Si2N2O, recoiling O atom, sinoite structure, axes c < b < a, bonded to 2 Si, 200-atom cell at 0 K, kicked along [-0.15 1 0.99], 64° from pointing at a bonded neighbour, on a line that passes 0.7 Å from the O atom 3.3 Å ahead, one trajectory after a recoil of 15.7 eV; r2SCAN molecular dynamics; distance of the struck atom from its site (at 2.45 fs) 0.34 Å; distance of the struck atom from its site (at 4.09 fs) 0.55 Å; distance of the struck atom from its site (at 5.74 fs) 0.77 Å; distance of the struck atom from its site (at 8.3 fs) 1.09 Å; distance of the struck atom from its site (at 12.88 fs) 1.58 Å; distance of the struck atom from its site (at 18.48 fs) 2.02 Å
hafnium(IV) oxide (HfO₂), lattice O atom given an initial recoil energy, baddeleyite structure, monoclinic, a < b < c, β = 99°, Hf coordination 3, 192 atoms at 0 K, recoil vector about 3° from [1̄00], angle to nearest bond 59°, passing the Hf atom 3.4 Å ahead at a distance of 1.0 Å, individual MD run with 42.8 eV given to the struck atom; r2SCAN molecular dynamics (remark: the pseudopotentials are a few % off in the closest collision); distance of the struck atom from its site (at 27.47 fs) 2.20 Å; distance of the struck atom from its site (at 42.22 fs) 2.34 Å; distance of the struck atom from its site (at 62.42 fs) 2.86 Å; distance of the struck atom from its site (at 94.09 fs) 2.26 Å; distance of the struck atom from its site (at 139.49 fs) 1.28 Å; distance of the struck atom from its site (at 207.73 fs) 1.90 Å